DFT results

Q: What does rSCAN give for a substitutional sulfur impurity at the carbon site (S_C) in C1 N4 Ta2 W3 in P-6m2 (1 in every 4 substituted)?
A: The D(E) averaged from about 0.4 eV below to about 0.4 eV above E_F is 0.365 states/eV per atom.